According to DFT-r2SCAN, tetragonal MgCo intermetallic in P4/mmm has a shear elastic modulus of 51 GPa and a Young's modulus of 125 GPa.
According to r2SCAN+rVV10, CuMgCrTe3 in P-31m has a magnetic moment of 0.0 μB per atom.
At the r2SCAN+rVV10 level, monoclinic Ir₂SiO₇ in C2/c shows a largest atom-resolved magnetic moment of 0.29 Bohr magnetons, a saturation magnetic polarisation J_s of 0.00 T, a spin polarization ratio at the Fermi energy (absolute value) of 0.00 % and an energy of the lowest non-ferromagnetic order relative to the ferromagnetic state of -13 meV per magnetic atom.
According to r2SCAN+rVV10, Sc2Ag3Sb3 in R-3m has a volume per atom of 22 Å^3/atom.
At the DFT-HSE06 level, tetragonal NaCaAlIrO₆ in P4/n shows a calculated energy band gap of 1.2 eV.
At the a photovoltaic cell's simulation (drift-diffusion, with HSE06's gap and AMSET on r2SCAN's bands) level, orthorhombic LiBaSr₂Sc₂GaAs₂O₅ in Imma shows a η_cell under solar irradiation of 6.3 %, a fill factor (FF) under sunlight of 81 %, a short-circuit responsivity under the solar spectrum of 61 mA/W and a PV cell open circuit voltage under solar irradiation of 1.27 V.
According to r2SCAN+rVV10, tetragonal PdTiS₂ (palladium titanium sulfide) in P4/mmm (remark: the magnetic order is undecided) has a magnetic moment of 0.1 μB per atom.
At the r2SCAN+U level, monoclinic YMnF₆ (yttrium manganese fluoride) in C2/c shows a volume per atom of 13 Å^3/atom.